r2SCAN meta-GGA predicts that N<sub>i</sub> in alpha-quartz silica (total spin moment of 0 μB in the -1 charge state and 1 μB in the -2 charge state, with a metastable structure in the -1 charge state) (remark: a lower electronic state was found; one charge is never the lowest (negative U); from an extrapolated curve; such values missed their lab check) has a relaxation energy (charge -2, from the geometry of charge -1) of 4.73 eV.
DD-r2SCAN gives F<sub>i</sub> in baddeleyite-type hafnium oxide (total spin moment of 1 μB in the 0 charge state and 0 μB in the -1 charge state, with a metastable structure in the -1 charge state) (remark: such values missed their lab check) a relaxation energy (charge 0, from the geometry of charge -1) of 1.61 eV, a Huang Rhys factor (charge 0, from the geometry of charge -1) of 54, an effective phonon energy (charge 0, along the 0/-1 configuration coordinate) of 26 meV, a relaxation energy (charge -1, from the geometry of charge 0) of 1.92 eV, a Huang Rhys factor (charge -1, from the geometry of charge 0) of 60 and an effective phonon energy (charge -1, along the 0/-1 configuration coordinate) of 29 meV.